{"compound": "Al(CH3CH(CH2)CH3)I adsorbed on Al-terminated Al3Ti(110)", "method": "rev-vdW-DF2", "remark": "some starts fell apart, so it may be short-lived", "shortest bond from adsorbate Al to surface Ti [Å]": 2.68, "shortest bond from adsorbate Al to surface Al [Å]": 2.83, "shortest bond from adsorbate I to surface Al [Å]": 2.79, "Al-C bond length within the adsorbate [Å]": 2.00, "longest C-C bond length within the adsorbate [Å]": 1.54, "Al-I bond length within the adsorbate [Å]": 2.82}
{"compound": "AlCp adsorbed on Al-terminated γ-TiAl(110)", "method": "rev-vdW-DF2", "shortest bond from adsorbate Al to surface Ti [Å]": 2.59, "shortest bond from adsorbate Al to surface Al [Å]": 2.89, "longest Al-C bond length within the adsorbate [Å]": 2.30, "longest C-C bond length within the adsorbate [Å]": 1.43}